Relaxed structures from a DFT study of these cases:
- N on Si's site with added H near the interface of nitrided SiO2 on 4H-SiC(11-20)
- N on Si's site near the interface of nitrided SiO2 on 4H-SiC(11-20)

They can include metastable forms and reference structures, such as a clean host or a free molecule. Learned potentials proposed many of the starting structures, and made any amorphous part.

A periodic cell (C68H5N13O60Si106, charge +4), relaxed in r2SCAN:
252
Lattice="10.6618 0 0 0 10.0772 0 0.2082 1.0451 27.3764" pbc="T T T"
C 2.708 2.152 0.548
Si 2.626 0.188 0.555
Si 0.925 2.894 0.603
Si 9.921 5.416 0.648
Si 8.009 0.427 0.699
Si 4.563 5.322 0.749
Si 6.19 7.843 0.688
Si 0.924 7.861 0.746
C 6.287 9.719 0.697
Si 6.248 2.885 0.757
N 7.826 2.178 0.921
N 6.182 4.633 0.913
N 0.844 4.657 0.867
N 4.615 7.066 0.914
N 9.999 7.159 0.908
N 1 9.622 0.862
C 0.023 2.149 2.134
C 8.923 4.694 2.13
C 3.598 9.685 2.129
Si 0.064 0.262 2.162
Si 5.365 0.29 2.188
Si 3.552 2.769 2.171
Si 8.887 2.807 2.165
C 3.569 4.665 2.221
Si 1.795 5.304 2.188
Si 7.145 5.322 2.189
C 1.856 7.178 2.227
C 7.188 7.201 2.164
Si 3.632 7.784 2.192
Si 8.969 7.83 2.173
C 8.945 9.728 2.16
C 5.333 2.172 2.251
Si 2.712 0.243 3.704
Si 8.063 0.275 3.731
C 2.686 2.141 3.726
Si 0.894 2.776 3.709
Si 9.799 5.315 3.717
Si 6.288 7.828 3.733
C 0.925 9.708 3.75
C 6.269 9.716 3.732
C 8.051 2.176 3.76
Si 6.249 2.797 3.758
C 0.922 4.663 3.757
C 6.275 4.687 3.772
Si 4.471 5.304 3.752
C 4.502 7.198 3.77
C 9.814 7.208 3.761
Si 0.948 7.82 3.755
Si 0.054 0.263 5.29
Si 5.386 0.266 5.277
C 0.044 2.155 5.284
C 5.373 2.159 5.302
Si 3.582 2.779 5.27
Si 8.923 2.791 5.29
C 3.599 4.665 5.297
C 8.936 4.676 5.287
Si 1.81 5.3 5.287
Si 7.15 5.314 5.298
C 1.826 7.193 5.299
C 7.16 7.203 5.297
Si 3.608 7.824 5.289
Si 8.942 7.829 5.298
C 3.602 9.71 5.271
C 8.932 9.714 5.288
Si 2.711 0.267 6.818
Si 8.052 0.269 6.832
C 2.712 2.157 6.829
C 8.046 2.162 6.845
Si 0.929 2.785 6.823
Si 6.266 2.793 6.83
C 0.936 4.668 6.837
C 6.273 4.679 6.85
Si 4.485 5.303 6.83
Si 9.819 5.307 6.831
C 4.49 7.198 6.837
C 9.819 7.198 6.847
Si 0.935 7.822 6.831
Si 6.266 7.829 6.831
C 0.937 9.708 6.84
C 6.269 9.713 6.824
Si 5.376 10.36 8.345
C 5.381 2.171 8.374
C 10.714 2.155 8.375
Si 3.597 2.791 8.372
Si 8.938 2.784 8.382
C 3.603 4.675 8.37
C 8.94 4.67 8.383
Si 1.817 5.3 8.374
Si 7.166 5.301 8.389
C 1.811 7.196 8.373
C 7.166 7.195 8.395
Si 3.584 7.829 8.353
Si 8.942 7.825 8.387
C 3.602 9.716 8.369
C 8.938 9.709 8.377
Si 10.714 10.342 8.386
C 2.715 2.167 9.927
C 8.048 2.156 9.93
Si 0.928 2.782 9.924
Si 6.28 2.794 9.911
C 0.938 4.668 9.917
C 6.281 4.696 9.941
Si 4.497 5.3 9.898
Si 9.813 5.29 9.936
C 4.496 7.203 9.893
Si 0.926 7.819 9.913
Si 6.232 7.857 9.865
C 0.937 9.707 9.937
C 6.276 9.717 9.886
Si 8.066 10.345 9.919
Si 2.701 10.355 9.906
C 9.782 7.188 9.951
C 5.4 2.159 11.446
C 3.654 4.695 11.447
Si 1.849 5.277 11.448
C 1.852 7.187 11.42
Si 3.597 7.856 11.378
Si 5.357 10.357 11.366
C 10.706 2.151 11.465
Si 8.912 2.748 11.501
Si 3.599 2.791 11.48
C 8.912 4.676 11.489
Si 7.12 5.306 11.529
Si 8.948 7.845 11.52
C 3.601 9.725 11.455
C 8.952 9.705 11.459
Si 10.729 10.33 11.506
C 7 7.315 11.634
N 6.077 7.981 12.594
C 4.789 7.327 12.927
C 6.257 9.44 12.882
C 2.689 2.165 13.047
Si 0.911 2.736 13.041
Si 6.283 2.748 13.022
C 0.971 4.638 12.99
Si 4.579 5.305 12.992
Si 9.872 5.273 13.008
C 9.891 7.163 13.006
Si 1.03 7.795 12.996
Si 8.099 10.209 13.046
Si 2.702 10.363 13.029
C 8.016 2.059 13.077
C 6.325 4.653 13.086
C 0.964 9.678 13.088
N 5.25 2.062 14.242
N 2.172 7.083 14.157
N 10.606 1.988 14.334
N 3.591 4.642 14.289
Si 1.977 5.359 14.415
N 9.05 9.543 14.382
Si 5.334 10.383 14.383
Si 3.692 2.87 14.488
Si 3.693 7.867 14.47
C 3.635 9.701 14.499
Si 9.029 2.728 14.592
C 9.076 4.628 14.591
Si 7.32 5.298 14.61
Si 9.059 7.783 14.575
Si 10.639 10.323 14.61
N 7.5 7.032 14.657
H 6.77 7.53 15.153
H 3.14 10.037 15.42
O 6.413 9.994 15.5
O 1.052 5.11 15.733
H 8.448 2.216 15.847
O 6.456 4.757 15.849
O 9.948 7.098 15.771
O 4.375 7.313 15.817
O 3.162 2.536 15.981
Si 10.118 5.462 15.974
O 0.504 9.865 16.081
Si 6.462 10.003 17.125
O 4.156 4.665 17.152
Si 5.747 4.985 17.286
Si 3.334 3.299 17.443
O 9.601 5 17.415
Si 4.709 7.574 17.409
O 7.842 9.337 17.548
O 6.421 1.432 17.634
O 5.201 9.102 17.567
O 5.902 6.53 17.722
Si 0.575 9.939 17.742
O 0.386 1.413 18.101
O 1.889 3.536 18.076
O 6.399 3.962 18.327
O 2.014 9.436 18.266
O 3.442 7.32 18.355
O 4.227 2.434 18.48
O 10.123 9.081 18.551
Si 5.835 2.493 18.701
Si 0.942 2.612 19.021
Si 9.895 4.971 19.021
Si 8.57 9.23 18.999
O 0.459 5.99 19.314
Si 2.794 8.465 19.318
O 10.319 3.479 19.462
O 7.904 7.961 19.735
O 8.624 5.447 19.903
O 8.299 10.526 19.934
O 4.035 9.203 20.036
O 6.299 2.183 20.187
O 1.827 2.089 20.254
O 1.824 7.861 20.459
Si 0.684 6.758 20.73
Si 8.445 6.832 20.753
Si 7.234 1.118 20.969
O 9.916 7.378 21.201
Si 4.597 9.711 21.465
O 6.189 10.058 21.484
Si 2.377 1.773 21.725
O 3.766 0.974 21.781
O 1.057 5.691 21.895
O 7.474 6.615 22.02
O 8.067 1.923 22.104
O 1.197 0.929 22.465
O 2.68 3.11 22.599
O 9.686 4.097 22.614
O 4.291 8.551 22.551
O 7.007 4.192 22.909
Si 8.332 3.254 23
Si 0.19 5.123 23.14
Si 6.844 5.767 23.263
O 5.313 6.277 23.56
Si 4.945 7.849 23.839
O 10.204 6.332 23.977
O 6.39 8.517 24.072
Si 1.038 10.814 24.056
Si 2.325 3.352 24.152
O 1.201 4.487 24.225
O 8.591 2.778 24.544
O 1.906 9.546 24.528
O 10.155 10.701 24.458
O 7.691 5.956 24.652
O 1.691 2.018 24.818
O 8.896 8.238 25.049
O 3.601 3.747 25.064
Si 9.094 6.636 25.076
O 7.574 10.513 25.053
Si 8.908 1.334 25.171
O 4.028 8.191 25.16
Si 7.446 8.92 25.184
Si 2.863 9.146 25.748
Si 4.029 4.017 26.574
O 9.509 6.121 26.578
O 6.931 8.398 26.639
O 3.393 10.473 26.622
O 9.179 1.361 26.78
O 5.577 3.498 26.829
H 0.374 3.633 26.759
O 4.083 5.642 26.843
O 1.904 8.359 26.813
H 5.973 11.098 27.166

A periodic cell (C68H5N13O60Si106, charge +2), relaxed in r2SCAN:
252
Lattice="10.6618 0 0 0 10.0772 0 0.2082 1.0451 27.3764" pbc="T T T"
Si 2.624 0.185 0.581
C 2.716 2.148 0.553
Si 0.941 2.9 0.621
Si 8.006 0.422 0.708
Si 9.938 5.404 0.668
Si 6.188 7.836 0.701
C 6.292 9.709 0.695
Si 6.26 2.875 0.773
Si 4.577 5.306 0.765
Si 0.922 7.859 0.762
N 0.994 9.622 0.847
N 7.844 2.171 0.908
N 6.2 4.627 0.899
N 0.864 4.662 0.851
N 4.614 7.058 0.905
N 9.996 7.154 0.9
C 0.032 2.149 2.128
C 8.922 4.689 2.123
C 3.606 9.68 2.124
Si 0.063 0.261 2.157
Si 5.364 0.285 2.187
C 5.337 2.168 2.244
Si 3.572 2.765 2.187
Si 8.903 2.799 2.165
C 3.57 4.663 2.215
Si 1.807 5.294 2.192
Si 7.154 5.307 2.191
C 1.86 7.175 2.221
C 7.191 7.194 2.159
Si 3.632 7.775 2.196
Si 8.966 7.821 2.173
C 8.95 9.722 2.152
Si 2.706 0.242 3.695
Si 8.057 0.272 3.721
C 2.683 2.141 3.723
Si 0.907 2.775 3.708
C 0.921 4.667 3.747
Si 4.481 5.297 3.749
Si 9.808 5.306 3.716
Si 0.942 7.817 3.744
Si 6.282 7.822 3.727
C 0.925 9.71 3.738
C 6.274 9.714 3.729
C 8.053 2.174 3.75
Si 6.261 2.791 3.753
C 6.272 4.684 3.763
C 4.503 7.198 3.765
C 9.814 7.207 3.755
Si 0.046 0.265 5.269
Si 5.38 0.265 5.258
C 5.37 2.16 5.292
C 10.7 2.158 5.275
Si 3.587 2.776 5.26
Si 8.928 2.786 5.278
C 3.59 4.665 5.289
C 8.925 4.676 5.278
Si 1.812 5.297 5.273
Si 7.151 5.307 5.285
C 1.824 7.195 5.292
C 7.158 7.202 5.292
Si 3.602 7.822 5.273
Si 8.933 7.825 5.281
C 3.6 9.711 5.263
C 8.931 9.713 5.28
Si 2.704 0.269 6.794
Si 8.043 0.27 6.807
C 2.704 2.16 6.82
C 8.036 2.163 6.834
Si 0.927 2.783 6.804
Si 6.26 2.79 6.813
C 0.926 4.67 6.826
C 6.261 4.68 6.84
Si 4.481 5.302 6.811
Si 9.816 5.304 6.81
C 4.484 7.199 6.828
C 9.814 7.199 6.837
Si 0.928 7.823 6.81
Si 6.257 7.828 6.811
C 0.931 9.711 6.829
C 6.263 9.714 6.819
Si 3.588 2.79 8.35
Si 1.809 5.301 8.35
Si 3.579 7.829 8.332
Si 5.366 10.36 8.324
C 5.369 2.173 8.364
C 10.704 2.158 8.363
Si 8.93 2.783 8.358
C 3.591 4.676 8.36
C 8.928 4.671 8.371
Si 7.156 5.301 8.364
C 1.805 7.199 8.362
C 7.158 7.197 8.387
Si 8.933 7.824 8.361
C 3.591 9.719 8.358
C 8.929 9.711 8.367
Si 10.706 10.345 8.358
C 2.702 2.169 9.917
C 8.035 2.158 9.918
Si 0.916 2.781 9.898
Si 6.266 2.792 9.885
C 0.927 4.67 9.906
C 6.267 4.694 9.927
Si 4.486 5.303 9.874
Si 9.805 5.292 9.908
C 4.488 7.204 9.88
C 9.782 7.191 9.936
Si 0.923 7.819 9.891
Si 6.229 7.851 9.854
C 0.925 9.708 9.931
C 6.266 9.718 9.881
Si 8.049 10.348 9.888
Si 2.697 10.355 9.883
Si 5.354 10.354 11.345
C 5.39 2.153 11.436
C 3.641 4.694 11.435
Si 1.839 5.28 11.423
C 1.849 7.191 11.412
Si 3.606 7.849 11.369
C 3.601 9.726 11.445
C 10.692 2.153 11.452
Si 3.586 2.791 11.453
Si 8.901 2.752 11.468
C 8.901 4.674 11.473
Si 7.114 5.31 11.49
Si 8.933 7.835 11.482
C 8.917 9.704 11.453
Si 10.712 10.332 11.481
C 7.022 7.311 11.611
C 6.081 7.922 12.579
C 4.771 7.309 12.931
N 6.242 9.516 12.86
C 2.673 2.162 13.034
Si 0.894 2.736 13.015
Si 6.267 2.758 12.989
C 0.956 4.638 12.977
Si 4.559 5.311 12.97
Si 9.859 5.274 12.977
C 9.878 7.166 12.986
Si 1.017 7.794 12.973
Si 8.1 10.239 13.023
Si 2.694 10.36 12.995
C 7.997 2.064 13.067
C 6.306 4.652 13.059
C 0.952 9.68 13.08
N 5.244 2.063 14.227
N 2.138 7.09 14.164
N 10.588 1.996 14.324
N 3.571 4.644 14.28
Si 5.336 10.399 14.348
Si 1.952 5.363 14.394
Si 3.68 7.846 14.432
N 9.018 9.553 14.363
Si 3.669 2.873 14.456
Si 9.034 7.789 14.526
C 3.658 9.687 14.45
Si 9.01 2.735 14.57
C 9.05 4.638 14.569
Si 7.292 5.308 14.554
N 7.447 7.066 14.576
Si 10.623 10.331 14.582
H 6.776 7.515 15.19
H 3.192 10.037 15.383
O 6.413 9.976 15.452
O 1.019 5.126 15.719
H 8.434 2.237 15.835
O 6.444 4.807 15.825
O 9.876 7.106 15.761
O 4.343 7.315 15.807
Si 10.083 5.471 15.946
O 3.158 2.537 15.964
O 0.475 9.88 16.07
O 4.144 4.675 17.142
Si 6.449 10.007 17.079
Si 5.733 5.005 17.258
Si 3.327 3.303 17.416
O 9.586 5.012 17.401
Si 4.684 7.587 17.384
O 5.183 9.118 17.531
O 7.821 9.34 17.528
O 6.408 1.44 17.581
O 5.88 6.546 17.715
Si 0.558 9.95 17.723
O 0.378 1.419 18.11
O 1.888 3.538 18.064
O 6.394 3.969 18.285
O 3.429 7.337 18.349
O 1.996 9.445 18.254
O 4.224 2.439 18.453
O 10.105 9.089 18.53
Si 5.833 2.499 18.658
Si 0.942 2.623 19.021
Si 9.89 4.987 19.003
Si 8.552 9.235 18.979
O 0.453 6.007 19.298
Si 2.781 8.482 19.309
O 10.319 3.497 19.448
O 7.889 7.966 19.716
O 8.621 5.461 19.889
O 8.29 10.533 19.911
O 4.022 9.222 20.024
O 6.302 2.19 20.141
O 1.826 2.115 20.259
O 1.813 7.876 20.448
Si 0.671 6.772 20.72
Si 8.434 6.843 20.745
Si 7.229 1.135 20.948
O 9.905 7.402 21.176
Si 4.591 9.722 21.459
O 6.182 10.077 21.458
Si 2.373 1.791 21.737
O 3.765 0.989 21.766
O 1.039 5.705 21.88
O 7.467 6.625 22.006
O 8.061 1.95 22.069
O 1.198 0.937 22.462
O 4.299 8.553 22.532
O 2.687 3.121 22.608
O 9.691 4.101 22.605
O 7.012 4.209 22.89
Si 8.332 3.264 22.997
Si 0.186 5.136 23.143
Si 6.844 5.781 23.268
O 5.309 6.287 23.542
Si 4.939 7.859 23.843
O 10.187 6.344 23.96
O 6.388 8.516 24.058
Si 1.032 10.825 24.061
Si 2.334 3.369 24.171
O 1.217 4.516 24.209
O 10.143 10.713 24.43
O 8.584 2.775 24.527
O 1.912 9.566 24.52
O 7.697 5.962 24.643
O 1.667 2.04 24.806
O 8.886 8.245 25.032
O 7.565 10.515 25.004
O 3.609 3.745 25.075
Si 9.099 6.646 25.095
O 4.01 8.206 25.139
Si 8.897 1.33 25.172
Si 7.435 8.926 25.189
Si 2.853 9.162 25.766
Si 4.041 4.007 26.602
O 9.529 6.126 26.572
O 6.918 8.405 26.627
O 3.389 10.488 26.614
O 9.162 1.34 26.766
O 5.592 3.49 26.828
H 0.4 3.632 26.769
O 4.104 5.635 26.838
O 1.886 8.37 26.802
H 5.96 11.098 27.18

A periodic cell (C68H5N13O60Si106, charge +1, net moment 1 μB), relaxed in r2SCAN:
252
Lattice="10.6618 0 0 0 10.0772 0 0.2082 1.0451 27.3764" pbc="T T T"
Si 2.628 0.179 0.594
C 2.718 2.142 0.561
Si 0.943 2.895 0.633
Si 8.009 0.417 0.72
Si 9.942 5.398 0.679
Si 6.191 7.83 0.711
C 6.295 9.704 0.703
Si 6.262 2.869 0.784
Si 4.58 5.301 0.777
Si 0.926 7.853 0.773
N 7.847 2.166 0.914
N 6.204 4.622 0.905
N 0.867 4.657 0.857
N 4.616 7.053 0.909
N 10 7.149 0.905
N 0.997 9.617 0.852
C 0.034 2.143 2.135
C 8.925 4.684 2.13
C 3.61 9.675 2.131
Si 0.067 0.255 2.168
Si 5.367 0.28 2.199
Si 3.575 2.76 2.2
Si 8.905 2.793 2.177
C 3.574 4.658 2.222
Si 1.81 5.289 2.204
Si 7.156 5.302 2.201
C 1.864 7.17 2.227
C 7.194 7.189 2.162
Si 3.636 7.769 2.207
Si 8.969 7.815 2.183
C 8.953 9.717 2.158
C 5.34 2.163 2.251
Si 2.71 0.237 3.708
Si 8.06 0.266 3.733
C 2.686 2.136 3.731
Si 0.91 2.77 3.721
Si 9.812 5.301 3.728
Si 6.287 7.817 3.736
C 0.928 9.705 3.745
C 6.277 9.709 3.735
C 8.056 2.169 3.757
Si 6.263 2.785 3.765
C 0.925 4.662 3.754
C 6.275 4.679 3.769
Si 4.484 5.292 3.761
C 4.506 7.193 3.77
C 9.818 7.202 3.759
Si 0.945 7.812 3.756
Si 0.049 0.259 5.282
Si 5.384 0.26 5.271
C 0.041 2.153 5.282
C 5.373 2.155 5.298
Si 3.591 2.771 5.273
Si 8.93 2.781 5.291
C 3.594 4.661 5.295
C 8.929 4.671 5.284
Si 1.815 5.292 5.286
Si 7.154 5.303 5.296
C 1.827 7.19 5.296
C 7.161 7.198 5.291
Si 3.606 7.817 5.286
Si 8.936 7.819 5.292
C 3.603 9.706 5.268
C 8.934 9.708 5.286
Si 2.709 0.263 6.808
Si 8.045 0.264 6.821
C 2.708 2.155 6.826
C 8.04 2.158 6.839
Si 0.931 2.778 6.817
Si 6.263 2.786 6.826
C 0.931 4.665 6.832
C 6.265 4.674 6.844
Si 4.485 5.299 6.825
Si 9.819 5.3 6.823
C 4.486 7.195 6.832
C 9.819 7.195 6.84
Si 0.933 7.817 6.823
Si 6.263 7.82 6.821
C 0.934 9.706 6.834
C 6.266 9.709 6.823
Si 5.372 10.352 8.342
C 5.375 2.169 8.37
C 10.707 2.153 8.368
Si 3.595 2.786 8.363
Si 8.933 2.779 8.37
C 3.597 4.672 8.368
C 8.932 4.666 8.375
Si 1.816 5.298 8.362
Si 7.159 5.304 8.375
C 1.81 7.194 8.366
C 7.157 7.196 8.372
Si 3.59 7.823 8.353
Si 8.929 7.816 8.371
C 3.595 9.715 8.362
C 8.933 9.706 8.373
Si 10.709 10.338 8.371
C 2.707 2.164 9.921
C 8.04 2.154 9.923
Si 0.923 2.775 9.907
Si 6.271 2.796 9.897
C 0.932 4.663 9.909
C 6.277 4.694 9.935
Si 4.496 5.308 9.889
Si 9.81 5.289 9.918
C 4.494 7.203 9.884
C 9.782 7.186 9.936
Si 0.922 7.81 9.901
Si 6.257 7.832 9.885
C 0.929 9.702 9.935
C 6.27 9.714 9.884
Si 2.705 10.347 9.898
Si 8.049 10.34 9.9
C 5.393 2.156 11.437
C 3.646 4.693 11.445
Si 1.845 5.281 11.429
C 1.843 7.188 11.407
Si 3.618 7.829 11.404
C 3.607 9.722 11.447
Si 5.367 10.346 11.362
C 10.698 2.143 11.456
Si 3.596 2.792 11.458
Si 8.908 2.751 11.475
C 8.91 4.666 11.477
Si 7.13 5.337 11.503
Si 8.921 7.814 11.495
C 8.919 9.695 11.462
Si 10.712 10.32 11.489
C 7.043 7.309 11.562
C 6.056 7.962 12.549
C 4.715 7.305 12.919
N 6.244 9.579 12.857
C 2.679 2.154 13.037
Si 0.902 2.729 13.017
Si 6.271 2.767 12.989
C 0.961 4.629 12.98
Si 4.563 5.333 12.985
Si 9.867 5.272 12.98
C 9.894 7.16 12.992
Si 1.022 7.78 12.973
Si 8.088 10.236 13.028
Si 2.702 10.35 12.995
C 8.004 2.067 13.07
C 6.312 4.661 13.068
C 0.958 9.671 13.083
N 5.25 2.066 14.232
N 2.132 7.079 14.175
N 10.594 1.985 14.327
N 3.575 4.634 14.29
Si 5.347 10.399 14.333
Si 1.959 5.352 14.396
Si 3.686 7.826 14.421
N 9.018 9.544 14.369
C 3.67 9.676 14.448
Si 3.676 2.869 14.454
Si 9.051 7.773 14.539
Si 9.019 2.73 14.568
C 9.064 4.629 14.577
Si 7.303 5.299 14.572
Si 10.622 10.32 14.575
N 7.504 7.02 14.663
H 6.722 7.557 15.008
H 3.209 10.029 15.381
O 6.405 9.968 15.46
O 1.036 5.093 15.729
H 8.446 2.23 15.834
O 6.448 4.753 15.831
O 9.937 7.099 15.759
O 4.329 7.319 15.825
Si 10.105 5.463 15.94
O 3.164 2.524 15.967
O 0.473 9.879 16.076
Si 6.455 9.996 17.078
O 4.147 4.664 17.156
Si 5.74 4.988 17.254
Si 3.332 3.291 17.41
O 9.605 5.011 17.405
Si 4.698 7.574 17.387
O 7.837 9.348 17.532
O 6.414 1.427 17.594
O 5.206 9.1 17.563
O 5.887 6.526 17.718
Si 0.562 9.939 17.718
O 0.384 1.404 18.131
O 1.897 3.526 18.073
O 6.391 3.961 18.303
O 2 9.431 18.253
O 3.455 7.33 18.378
O 4.223 2.424 18.457
O 10.116 9.081 18.544
Si 5.832 2.488 18.659
Si 0.951 2.615 19.025
Si 9.905 4.982 18.999
Si 8.56 9.232 18.978
O 0.468 6.002 19.309
Si 2.791 8.48 19.312
O 10.333 3.494 19.458
O 7.898 7.963 19.721
O 8.639 5.456 19.895
O 8.297 10.524 19.925
O 4.013 9.243 20.037
O 6.297 2.179 20.148
O 1.835 2.111 20.271
O 1.823 7.875 20.459
Si 0.682 6.771 20.725
Si 8.445 6.839 20.743
Si 7.231 1.13 20.95
O 9.914 7.398 21.183
Si 4.593 9.726 21.469
O 6.185 10.075 21.474
Si 2.378 1.791 21.748
O 3.772 0.992 21.799
O 1.048 5.707 21.892
O 7.477 6.621 22.008
O 8.064 1.949 22.072
O 1.2 0.938 22.473
O 4.302 8.55 22.537
O 2.685 3.124 22.62
O 9.696 4.1 22.615
O 7.017 4.208 22.896
Si 8.337 3.261 23.001
Si 0.191 5.137 23.151
Si 6.852 5.782 23.269
O 5.316 6.285 23.544
Si 4.942 7.857 23.847
O 10.19 6.345 23.968
O 6.392 8.514 24.064
Si 1.035 10.824 24.072
Si 2.335 3.369 24.183
O 1.218 4.517 24.221
O 10.145 10.71 24.438
O 8.586 2.772 24.531
O 1.917 9.566 24.529
O 7.702 5.962 24.647
O 1.667 2.04 24.817
O 8.888 8.244 25.039
O 7.567 10.512 25.005
O 3.61 3.744 25.085
Si 9.103 6.645 25.105
O 4.012 8.203 25.142
Si 8.898 1.328 25.18
Si 7.436 8.925 25.197
Si 2.857 9.159 25.776
Si 4.043 4.003 26.616
O 9.533 6.123 26.579
O 6.917 8.404 26.632
O 3.393 10.485 26.62
O 9.161 1.336 26.772
O 5.595 3.486 26.835
H 0.405 3.628 26.778
O 4.108 5.631 26.846
O 1.888 8.366 26.807
H 5.963 11.094 27.188
